According to DFT (PBEsol), TaLi$_3$Se$_2$Te$_2$ [Cmm2, #35] (uniaxial strain ε = +1.5% along [010]) (remark: without LO-TO splitting) has a top zone-centre optical mode of 384 cm⁻¹.
According to HISS, tetragonal InAgS$_2$ (+2% uniaxial deformation along [100], cell otherwise fixed) (remark: without LO-TO splitting) has a top zone-centre optical mode of 342 cm⁻¹.
According to DFT (PBEsol), AgPtMn [I4mm, #107] (remark: without LO-TO splitting) has a top zone-centre optical mode of 213 cm⁻¹.
At the DFT (r2SCAN) level, CdMg$_3$Se$_2$Te$_2$ [R3m, #160] (remark: without LO-TO splitting) shows a top zone-centre optical mode of 320 cm⁻¹.
According to PET-OMat-S (machine-learned potential), Al$_2$RhPt$_3$Y$_2$ [P3m1, #156] (remark: without LO-TO splitting) has a top zone-centre optical mode of 297 cm⁻¹.
At the PET-OMat-S (machine-learned potential) level, RhNiF$_6$ [R$\bar{3}$, #148] (under biaxial strain of -1.2% in the (0001) plane) (remark: without LO-TO splitting) shows a top zone-centre optical mode of 591 cm⁻¹.
According to HSE06+D3, SnHfS$_4$ [P3m1, #156] (uniaxial strain ε = +3% along [1$\bar{1}$00]) (remark: without LO-TO splitting) has a top zone-centre optical mode of 361 cm⁻¹.
According to DFT (r2SCAN), tetragonal AgCsCl$_2$ (remark: without LO-TO splitting) has a top zone-centre optical mode of 219 cm⁻¹.
According to DFT (PBEsol), Be$_2$Si$_2$P$_3$As [C2, #5] (remark: without LO-TO splitting) has a top zone-centre optical mode of 600 cm⁻¹.
According to MACE-MPA-0 (machine-learned potential), OsMgO$_4$ [Pnc2, #30] (remark: without LO-TO splitting) has a top zone-centre optical mode of 677 cm⁻¹.
According to DFT (PBEsol), MoHfGe$_2$ [R$\bar{3}$m, #166] (remark: without LO-TO splitting) has a top zone-centre optical mode of 258 cm⁻¹.
At the HISS+SOC level, K$_4$TeSe [P4/mmm, #123] (remark: without LO-TO splitting) shows a top zone-centre optical mode of 148 cm⁻¹.